Simulation summary

- amorphous In-Ga-Zn oxide (In:Ga:Zn = 2:3:1), H atom (neighbours Ga at 1.71 Å (which has 4 O), In at 2.01 Å (5 O); nearest O at 2.48 and 2.51 Å) at an O vacancy holding one H (charge -1; as H on metal; the missing O was bonded to 1 In and 2 Ga; nearest metals In at 1.8 Å, Ga at 1.8 Å, Ga at 2.4 Å, Zn at 2.8 Å and In at 2.9 Å): HSE06 on r2SCAN geometries (remark: such values missed their lab check, which had only other elements; a learned potential made the glass; metals trap two of the electrons, and in HSE06 such forms are almost never as stable as charge +1) quadrupole coupling C_Q of ²H 0.042 MHz, field-gradient asymmetry η 0.80
- amorphous indium-gallium oxide (2:1 In:Ga), H atom (neighbours Ga at 1.57 Å (which has 3 O), In at 2.03 Å (4 O); nearest O at 2.59 and 2.65 Å) at an O vacancy holding one H (charge -1; as H on metal; the missing O was bonded to 1 In and 2 Ga; nearest metals In at 1.7 Å, Ga at 1.9 Å, Ga at 2.4 Å, In at 3.2 Å and Ga at 3.4 Å): LAK on r2SCAN geometries (remark: such values missed their lab check, which had only other elements; a learned potential made the glass; it may ionize in a larger cell; metals trap two of the electrons, and in HSE06 such forms are almost never as stable as charge +1) quadrupole coupling C_Q of ²H 0.094 MHz, field-gradient asymmetry η 0.09
- low-density amorphous InGaZnO4 (4.75 g/cm³), H atom (neighbours Ga at 1.61 Å (which has 3 O), Zn at 1.95 Å (3 O); nearest O at 2.56 and 2.61 Å) at an O vacancy holding two H (charge 0; as two H on metals; the missing O was bonded to 2 In, 1 Ga and 1 Zn; nearest metals In at 2.0 Å, Ga at 2.3 Å, Zn at 2.6 Å, In at 2.6 Å and Zn at 3.5 Å): DFT (r2SCAN) (remark: such values missed their lab check, which had only other elements; a learned potential made the glass; includes a lasting rearrangement of the glass) quadrupole coupling C_Q of ²H 0.066 MHz, field-gradient asymmetry η 0.19
- amorphous In-Ga-Zn oxide (In:Ga:Zn = 1:2:1), H atom (neighbours Ga at 1.59 Å (which has 3 O), In at 1.95 Å (5 O); nearest O at 2.66 and 2.66 Å) at an O vacancy holding one H (charge -1; as H on metal; the missing O was bonded to 1 In and 2 Ga; nearest metals Ga at 1.9 Å, In at 2.0 Å, Ga at 2.5 Å, Zn at 2.7 Å and In at 3.1 Å): HSE06 on r2SCAN geometries (remark: such values missed their lab check, which had only other elements; a learned potential made the glass; metals trap two of the electrons, and in HSE06 such forms are almost never as stable as charge +1; includes a lasting rearrangement of the glass) quadrupole coupling C_Q of ²H 0.089 MHz, field-gradient asymmetry η 0.18
- amorphous indium-zinc oxide (1:3 In:Zn), H atom (neighbours Zn at 1.57 Å (which has 3 O), In at 2.09 Å (6 O); nearest O at 2.26 and 2.45 Å) at an O vacancy with one H 4.1 Å away (charge -1; as H on metal; the missing O was bonded to 1 In and 3 Zn; the metals nearest to the vacant site are In at 1.4 Å, Zn at 1.8 Å, Zn at 2.1 Å, Zn at 2.7 Å and Zn at 3.3 Å): LAK on r2SCAN geometries (remark: such values missed their lab check, which had only other elements; a learned potential made the glass; it may ionize in a larger cell; metals trap two of the electrons, and in HSE06 such forms are almost never as stable as charge +1) quadrupole coupling C_Q of ²H 0.067 MHz, field-gradient asymmetry η 0.32
- amorphous gallium-zinc oxide (5:1 Ga:Zn), H atom (neighbours Zn at 1.72 Å (which has 4 O), Ga at 1.79 Å (4 O); nearest O at 2.42 and 2.54 Å) at an O vacancy holding one H (charge -1; as H on metal; the missing O was bonded to 2 Ga and 1 Zn; nearest metals Ga at 1.6 Å, Ga at 1.6 Å, Zn at 2.3 Å, Ga at 2.9 Å and Ga at 3.1 Å): LAK on r2SCAN geometries (remark: such values missed their lab check, which had only other elements; a learned potential made the glass; metals trap two of the electrons) quadrupole coupling C_Q of ²H -0.039 MHz, field-gradient asymmetry η 0.43
- amorphous 5:1:3 indium-gallium-zinc oxide, H atom (neighbours In at 1.79 Å (which has 5 O), Zn at 1.84 Å (3 O); nearest O at 2.46 and 2.52 Å) at an O vacancy with one H 3.0 Å away (charge -1; as H on metal; the missing O was bonded to 1 Ga and 2 Zn; the metals nearest to the vacant site are Ga at 1.6 Å, Zn at 1.7 Å, Zn at 2.0 Å, Zn at 3.0 Å and Zn at 3.2 Å): DFT (r2SCAN) (remark: such values missed their lab check, which had only other elements; a learned potential made the glass; it may ionize in a larger cell; metals trap two of the electrons, and in HSE06 such forms are almost never as stable as charge +1) quadrupole coupling C_Q of ²H 0.045 MHz, field-gradient asymmetry η 0.60
- amorphous Ga-Zn oxide (Ga:Zn = 1:2), H atom (neighbours Ga at 1.65 Å (which has 3 O), Zn at 1.95 Å (3 O); nearest O at 2.82 and 2.83 Å) at an O vacancy holding two H (charge +2; as one H on metal and a hydroxyl; the missing O was bonded to 1 Ga and 3 Zn; nearest metals Ga at 1.7 Å, Zn at 2.1 Å, Zn at 2.3 Å, Zn at 2.9 Å and Ga at 3.4 Å): HSE06 on r2SCAN geometries (remark: such values missed their lab check, which had only other elements; a learned potential made the glass) quadrupole coupling C_Q of ²H 0.063 MHz, field-gradient asymmetry η 0.25
- amorphous 1:1:2 indium-gallium-zinc oxide, H atom (neighbours Zn at 1.65 Å (which has 3 O), Ga at 1.73 Å (4 O); nearest O at 2.43 and 2.55 Å) at interstitial H (charge -1; as H on metal; nearest metals Zn at 1.6 Å, Ga at 1.7 Å, Ga at 3.5 Å, In at 3.5 Å and In at 3.6 Å): HSE06 on r2SCAN geometries (remark: such values missed their lab check, which had only other elements; a learned potential made the glass; usually not the lowest form at this charge) quadrupole coupling C_Q of ²H 0.087 MHz, field-gradient asymmetry η 0.11
- amorphous In-Ga-Zn oxide (In:Ga:Zn = 5:1:6), H atom (neighbours Ga at 1.82 Å (which has 3 O), In at 1.88 Å (4 O); nearest O at 2.58 and 2.60 Å) at an O vacancy holding one H (charge -1; as H on metal; the missing O was bonded to 2 In and 1 Ga; nearest metals Ga at 1.6 Å, In at 1.7 Å, In at 2.4 Å, Zn at 3.3 Å and Zn at 3.7 Å): LAK on r2SCAN geometries (remark: such values missed their lab check, which had only other elements; a learned potential made the glass; it may ionize in a larger cell; metals trap two of the electrons, and in HSE06 such forms are almost never as stable as charge +1) quadrupole coupling C_Q of ²H 0.055 MHz, field-gradient asymmetry η 0.28
- amorphous 2:1:1 indium-gallium-zinc oxide, H atom (neighbours Zn at 1.66 Å (which has 3 O), In at 1.82 Å (4 O); nearest O at 2.37 and 2.72 Å) at an O vacancy with one H 3.4 Å away (charge -1; as H on metal; the missing O was bonded to 3 In and 1 Zn; the metals nearest to the vacant site are Ga at 1.6 Å, In at 1.7 Å, In at 2.4 Å, Zn at 3.0 Å and In at 3.6 Å): HSE06 on r2SCAN geometries (remark: such values missed their lab check, which had only other elements; a learned potential made the glass; metals trap two of the electrons, and in HSE06 such forms are almost never as stable as charge +1) quadrupole coupling C_Q of ²H 0.065 MHz, field-gradient asymmetry η 0.43
- amorphous Ga-Zn oxide (Ga:Zn = 1:1), H atom (neighbours Ga at 1.54 Å (which has 3 O); nearest O at 2.87 and 2.88 Å) at an O vacancy holding two H (charge 0; as two H on metals; the missing O was bonded to 2 Ga and 1 Zn; nearest metals Ga at 1.7 Å, Ga at 2.9 Å, Ga at 3.1 Å, Zn at 3.6 Å and Ga at 3.7 Å): LAK on r2SCAN geometries (remark: such values missed their lab check, which had only other elements; a learned potential made the glass; includes a lasting rearrangement of the glass) quadrupole coupling C_Q of ²H 0.084 MHz, field-gradient asymmetry η 0.04
- amorphous indium-gallium oxide (1:1 In:Ga), H atom (neighbours Ga at 1.64 Å (which has 3 O), In at 1.85 Å (3 O); nearest O at 2.69 and 2.73 Å) at an O vacancy holding one H (charge -1; as H on metal; the missing O was bonded to 1 In and 2 Ga; nearest metals Ga at 1.7 Å, In at 2.0 Å, Ga at 3.0 Å, Ga at 3.5 Å and Ga at 3.5 Å): LAK on r2SCAN geometries (remark: such values missed their lab check, which had only other elements; a learned potential made the glass; it may ionize in a larger cell; metals trap two of the electrons, and in HSE06 such forms are almost never as stable as charge +1; includes a lasting rearrangement of the glass) quadrupole coupling C_Q of ²H 0.088 MHz, field-gradient asymmetry η 0.25
- amorphous Ga2O3, H atom (of a hydroxyl; nearest O at 0.973 and 2.11 Å; its O has Ga at 1.89 Å (which has 4 O), Ga at 1.92 Å (4 O)) at interstitial H (charge +1; as a hydroxyl; nearest metals Ga at 2.4 Å, Ga at 2.5 Å, Ga at 2.7 Å, Ga at 3.0 Å and Ga at 3.5 Å): LAK on r2SCAN geometries (remark: such values missed their lab check, which had only other elements; a learned potential made the glass; includes a lasting rearrangement of the glass) quadrupole coupling C_Q of ²H 0.271 MHz, field-gradient asymmetry η 0.08
- amorphous indium-zinc oxide (2:1 In:Zn), H atom (of a hydroxyl; nearest O at 0.975 and 2.02 Å; its O has Zn at 1.96 Å (which has 4 O), In at 2.30 Å (6 O), In at 2.30 Å (5 O)) at interstitial H (charge +1; as a hydroxyl; nearest metals In at 2.6 Å, Zn at 2.6 Å, In at 2.7 Å, In at 2.7 Å and In at 3.0 Å): DFT (r2SCAN) (remark: such values missed their lab check, which had only other elements; a learned potential made the glass; includes a lasting rearrangement of the glass) quadrupole coupling C_Q of ²H 0.266 MHz, field-gradient asymmetry η 0.04
- amorphous In-Zn oxide (In:Zn = 1:5), H atom (neighbours Zn at 1.82 Å (which has 3 O), In at 2.04 Å (5 O); nearest O at 2.69 and 2.75 Å) at an O vacancy holding one H (charge +1; as H on metal; the missing O was bonded to 2 In and 2 Zn; nearest metals Zn at 2.0 Å, In at 2.2 Å, Zn at 2.3 Å, In at 2.4 Å and In at 2.8 Å): DFT (r2SCAN) (remark: such values missed their lab check, which had only other elements; a learned potential made the glass) quadrupole coupling C_Q of ²H 0.027 MHz, field-gradient asymmetry η 0.68
- amorphous indium-zinc oxide (5:1 In:Zn), H atom (of a hydroxyl; nearest O at 0.984 and 1.91 Å; its O has In at 2.23 Å (which has 6 O), In at 2.26 Å (5 O), In at 2.28 Å (5 O)) at interstitial H (charge +1; as a hydroxyl; nearest metals In at 2.4 Å, In at 2.6 Å, Zn at 2.8 Å, In at 2.8 Å and In at 2.8 Å): HSE06 on r2SCAN geometries (remark: such values missed their lab check, which had only other elements; a learned potential made the glass) quadrupole coupling C_Q of ²H 0.242 MHz, field-gradient asymmetry η 0.06
- amorphous 2:1:3 indium-gallium-zinc oxide, H atom (of a hydroxyl; nearest O at 1.037 and 1.49 Å; its O has Zn at 2.06 Å (which has 4 O), In at 2.08 Å (5 O), Zn at 2.14 Å (5 O)) at interstitial H (charge +1; as a hydroxyl; nearest metals In at 2.4 Å, Zn at 2.4 Å, Zn at 2.5 Å, Zn at 2.6 Å and Zn at 2.7 Å): DFT (r2SCAN) (remark: such values missed their lab check, which had only other elements; a learned potential made the glass) quadrupole coupling C_Q of ²H 0.122 MHz, field-gradient asymmetry η 0.14
- amorphous 2:1:2 indium-gallium-zinc oxide, H atom (neighbours Ga at 1.56 Å (which has 4 O), Ga at 1.86 Å (4 O); nearest O at 2.24 and 2.51 Å) at an O vacancy with one H 2.9 Å away (charge -1; as H on metal; the missing O was bonded to 2 Ga and 1 Zn; the metals nearest to the vacant site are In at 2.1 Å, In at 2.1 Å, Zn at 2.2 Å, Zn at 3.3 Å and Ga at 3.4 Å): HSE06 on r2SCAN geometries (remark: such values missed their lab check, which had only other elements; a learned potential made the glass; it may ionize in a larger cell; metals trap two of the electrons, and in HSE06 such forms are almost never as stable as charge +1; includes a lasting rearrangement of the glass) quadrupole coupling C_Q of ²H 0.084 MHz, field-gradient asymmetry η 0.26
- amorphous 1:4:1 indium-gallium-zinc oxide, H atom (of a hydroxyl; nearest O at 0.988 and 1.81 Å; its O has Ga at 1.91 Å (which has 4 O), Ga at 1.98 Å (4 O)) at interstitial H (charge -1; as a hydroxyl; nearest metals Ga at 2.5 Å, Ga at 2.5 Å, Ga at 2.7 Å, Ga at 2.9 Å and Zn at 2.9 Å): LAK on r2SCAN geometries (remark: such values missed their lab check, which had only other elements; a learned potential made the glass; metals trap two of the electrons, and in HSE06 such forms are almost never as stable as charge +1; includes a lasting rearrangement of the glass) quadrupole coupling C_Q of ²H 0.220 MHz, field-gradient asymmetry η 0.12
- amorphous Ga-Zn oxide (Ga:Zn = 1:5), H atom (neighbours Zn at 1.63 Å (which has 3 O), Zn at 1.68 Å (3 O); nearest O at 2.56 and 2.61 Å) at an O vacancy holding two H (charge 0; as two H on metals; the missing O was bonded to 1 Ga and 3 Zn; nearest metals Ga at 1.6 Å, Zn at 2.1 Å, Zn at 2.2 Å, Zn at 3.0 Å and Zn at 3.5 Å): LAK on r2SCAN geometries (remark: such values missed their lab check, which had only other elements; a learned potential made the glass; includes a lasting rearrangement of the glass) quadrupole coupling C_Q of ²H 0.054 MHz, field-gradient asymmetry η 0.71
- amorphous 10:1:1 indium-gallium-zinc oxide, H atom (neighbours In at 1.92 Å (which has 5 O), In at 2.12 Å (5 O); nearest O at 2.42 and 2.45 Å) at interstitial H (charge -1; as H on metal; nearest metals In at 1.9 Å, In at 2.1 Å, Ga at 2.3 Å, Ga at 2.6 Å and In at 2.8 Å): DFT (r2SCAN) (remark: such values missed their lab check, which had only other elements; a learned potential made the glass; usually not the lowest form at this charge) quadrupole coupling C_Q of ²H 0.043 MHz, field-gradient asymmetry η 0.24
- amorphous indium-zinc oxide (1:1 In:Zn), H atom (neighbours In at 1.89 Å (which has 4 O), In at 2.07 Å (6 O); nearest O at 2.52 and 2.53 Å) at an O vacancy holding two H (charge 0; as two H on metals; the missing O was bonded to 2 In and 2 Zn; nearest metals Zn at 2.0 Å, In at 2.1 Å, Zn at 2.5 Å, In at 2.7 Å and In at 3.4 Å): HSE06 on r2SCAN geometries (remark: such values missed their lab check, which had only other elements; a learned potential made the glass; the structure isn't a minimum in HSE06) quadrupole coupling C_Q of ²H 0.038 MHz, field-gradient asymmetry η 0.85